Computed values

Within PBE+U, BaEuCuSi3 (Fddd) is found to have an a of 8.337 Å, a unit cell dimension b of 14.36 Å and a unit-cell parameter c of 19.05 Å.
Within DFT-PBE, gallium aluminum antimonide (Ga3Al2Sb5) (No. 160) (at a pressure of 1.5 GPa) is found to have an a of 4.359 Å, a unit-cell parameter c of 53.32 Å, a crystallographic density Dx of 4.952 g/cc and a nearest-neighbor distance averaged over all atoms of 2.666 Å.
Within DFT-PBEsol, lithium tantalum niobium oxide (Li2TaNbO6) (No. 146) (biaxially strained by -1.6% in the (0001) plane) is found to have an a of 5.045 Å, a unit-cell parameter c of 13.91 Å, a crystallographic density Dx of 6.235 g/cc, a nearest-neighbor distance averaged over all atoms of 1.912 Å, a d_min(Li–first shell) of 1.990 Å and a d_max from Li to its first coordination shell of 2.245 Å.
wurtzite InN (No. 186) (biaxially strained by -0.5% in the (11-20) plane) was studied in DFT-PBEsol, where its a equals 3.530 Å, its unit-cell parameter c equals 5.688 Å, its crystallographic density Dx equals 6.938 g/cc, its nearest-neighbor distance averaged over all atoms equals 2.153 Å, its d_min(N–first shell) equals 2.153 Å and its d_max from N to its first coordination shell equals 2.161 Å. When unstrained InN (P63mc) is measured, the density is 6.88 g/cm³. When unstrained InN (hexagonal, P63mc) is measured, a = 3.54, c = 5.704 Å.
vanadium oxide (VO2) (No. 62) was studied in DFT-PBEsol, where its a equals 5.875 Å, its unit cell dimension b equals 3.799 Å, its unit-cell parameter c equals 8.378 Å, its crystallographic density Dx equals 2.946 g/cc and its nearest-neighbor distance averaged over all atoms equals 1.789 Å. In the lab, VO2 (monoclinic, P21/c) shows a density of 4.65 g/cm³ (X-ray density).
Mn2SeTe (No. 8) (biaxially strained by +2% in the (010) plane) was studied in DFT-PBEsol, where its a equals 7.290 Å, its unit cell dimension b equals 4.135 Å, its unit-cell parameter c equals 7.200 Å, its crystallographic density Dx equals 5.065 g/cc, its nearest-neighbor distance averaged over all atoms equals 2.516 Å and its d_min(Te–first shell) equals 2.653 Å.
BaSr2Mn6O12 (P3) was studied in PBE+U, where its a equals 9.531 Å and its unit-cell parameter c equals 3.269 Å.
Within DFT-PBE, Mn2AuZn intermetallic (No. 123) (uniaxial strain ε = -2.25% along [001]) is found to have an a of 3.263 Å, a unit-cell parameter c of 5.681 Å, a crystallographic density Dx of 10.22 g/cc, a nearest-neighbor distance averaged over all atoms of 2.693 Å, a d_min(Mn–first shell) of 2.677 Å and a d_max from Mn to its first coordination shell of 3.263 Å.
Within DFT-PBEsol, lead iron tin oxide (PbFe2SnO6) (No. 123) (at a pressure of 1.5 GPa) is found to have an a of 3.792 Å, a unit-cell parameter c of 7.574 Å, a crystallographic density Dx of 8.137 g/cc, a nearest-neighbor distance averaged over all atoms of 2.043 Å and a mean distance d_avg of the 6 nearest atoms from the Fe site of 1.896 Å.
Within DFT-PBEsol, barium titanium niobium oxide (Ba2TiNbO6) (No. 225) (at a pressure of 8 GPa) is found to have an a of 7.950 Å, a crystallographic density Dx of 6.760 g/cc, a nearest-neighbor distance averaged over all atoms of 2.147 Å and a mean distance d_avg of the 6 nearest atoms from the Nb site of 1.996 Å.
Within rev-vdW-DF2, lithium gold rhenium chloride (LiAuReCl6) (No. 146) is found to have an a of 6.377 Å, a unit-cell parameter c of 17.20 Å, a crystallographic density Dx of 4.956 g/cc and a nearest-neighbor distance averaged over all atoms of 2.397 Å.
Within DFT-PBEsol, ruthenium cobalt silicide (RuCoSi2) (No. 4) (biaxially strained by -3% in the (001) plane) is found to have an a of 4.424 Å, a unit cell dimension b of 4.423 Å, a unit-cell parameter c of 4.718 Å, a crystallographic density Dx of 7.776 g/cc, a nearest-neighbor distance averaged over all atoms of 2.309 Å and a d_min(Co–first shell) of 2.308 Å.